A carbon-for-sulfur substitution adjacent to a rhenium-for-molybdenum substitution in 2H-MoS<sub>2</sub> (2H polytype, at the measured lattice, charge +1, atom: Mo with 1 C at 2.01 Å and 5 S at 2.41 to 2.44 Å, 2.0 Å from the defect) was studied in DFT-r2SCAN, where its ground-state Bader charge of Mo equals 1.34 e and its Bader charge difference Δq of Mo (defective minus pristine crystal) equals 0.08 e.